Computed values

- LaW8O24 (space group I4/mmm): r²SCAN+U electrons per atom (filled shells, O 2p) 4.8, band centre from the Fermi level (filled shells, O 2p) -4.97 eV
- CoF2 (space group Pnma): r²SCAN+U net magnetic moment 0.00 μB/atom